Crystal	Symmetry	Case	Method	Cutoff frequency for 50% of the phonon heat transport in 100 nm grains [cm⁻¹]	Cutoff frequency for 90% of the phonon heat transport in 100 nm grains [cm⁻¹]
manganese ruthenium oxide (MnRuO4)	I4_1md	600 K	r²SCAN+U	130	268
nickel gallium oxide (NiGaO3)	P-1	300 K	r²SCAN+U	117	269
SnSeS	C2/m	600 K	r²SCAN+rVV10	62	118
AgAlSiO4	I-4	at 300 K	r2SCAN meta-GGA	142	391
manganese silicon nitride (MnSiN2)	Pna2_1	600 K	r2SCAN meta-GGA	101	370
magnesium beryllium sulfide (MgBeS2)	I-42d	600 K	r2SCAN meta-GGA	108	261
Be2GeSiN4	I-4	600 K	r2SCAN meta-GGA	186	525
lanthanum manganese gallium selenide (La3MnGaSe7)	P6_3	300 K	r²SCAN+rVV10	35	100
zinc oxide (ZnO)	P6_3mc	300 K	r2SCAN meta-GGA	105	202
silver platinum rhodium oxide (AgPtRhO4)	Imma	300 K	r2SCAN meta-GGA	141	303
titanium dioxide-B	-	300 K	r2SCAN meta-GGA	102	348
aluminum nitride (AlN)	R3m	600 K	r2SCAN meta-GGA	273	478
olivine-type Mg2SiS4	-	300 K	r2SCAN meta-GGA	83	199
Ca2RhSbO6	P21/c	at 300 K	r2SCAN meta-GGA	96	296
bismuth manganese ruthenium oxide (Bi2MnRuO8)	Cmmm	300 K	r²SCAN+U	84	226
Y2NBr2Cl	C2/m	600 K	r²SCAN+rVV10	56	194